Within r2SCAN meta-GGA, a Zn atom (bonded to 4 O; 2.42 Å from the defect) at interstitial H (charge +1; as a hydroxyl; nearest metals Ga at 2.4 Å, Zn at 2.4 Å, Zn at 2.5 Å, Zn at 2.9 Å and Zn at 3.0 Å) in amorphous Ga-Zn oxide (Ga:Zn = 1:2) (remark: such values missed their lab check; a learned potential made the glass; includes a lasting rearrangement of the glass) is found to have a ⁶⁷Zn quadrupolar coupling constant C_Q of -12.8 MHz and a quadrupole asymmetry parameter η of 0.32. Within r²SCAN with semicore states, a Zn atom (bonded to 4 O at 1.96 to 2.04 Å) (the higher in coupling of 2 such) in amorphous Ga-Zn oxide (Ga:Zn = 1:5) (defect-free, quenched sample 5) (remark: such values missed their lab check; a learned potential made the glass) is found to have a ⁶⁷Zn quadrupolar coupling constant C_Q of 44.4 MHz.